When the band of the skeletal bend at CH bonded to two C (the lower in wavenumber of 2 such; one mode per cell) at the reacting site after the step O-H* + SiPh(OMe)3 → O-SiPh(OMe)2* + MeOH on α-cristobalite SiO₂(101) surface with 4.9 single silanol groups per nm² (lateral cell size 1.6 nm²) is calculated with r²SCAN+rVV10 (remark: the product may have lower forms), the weight of the assigned motion in the band is 60 %.